Crystal  Symmetry  System  Functional  Result
Rb<sub>3</sub>Bi  -  slab model of the (110) surface, ~10 Å thick, outermost Rb replaced by K  vdW-DF3-opt1  density of states within about 0.2 eV of the Fermi energy 0.663 states/eV per atom
TiPd<sub>4</sub>  I4/m  (001) surface, t<sub>film</sub> = 3.8 Å  LDA  density of states within about 0.2 eV of the Fermi energy 0.873 states/eV per atom
Ti<sub>4</sub>Ag<sub>3</sub>  I4/mmm  (110) surface, t<sub>film</sub> = 6.1 Å  PBEsol  density of states within about 0.2 eV of the Fermi energy 1.495 states/eV per atom
Co8In  I4/mmm  (001) surface, 5.3 Å film  PBEsol  density of states within about 0.2 eV of the Fermi energy 1.399 states/eV per atom; electron spin polarization in an energy window around E<sub>F</sub> -74.73 %; maximum spin magnetic moment on a single atom 1.818 Bohr magnetons